Compound; Space group; Method; Long-wavelength refractive index; High-frequency dielectric constant; Refractive index n (λ = 589 nm); Long-wavelength birefringence; Birefringence Δn at 589 nm; Direct-transition absorption onset at α = 1 × 10⁴ cm⁻¹ [eV]
PaNH2; Pmmn; r2SCAN shifted to the HSE06 gap; 3.33; 11.1; 3.44; 0.218; 0.020; 1.05
Rb2SrUSe4 (rubidium strontium uranium selenide); P2/m; r2SCAN+rVV10 shifted to the HSE06 gap; 2.10; 4.39; 2.19; 0.127; 0.181; 2.78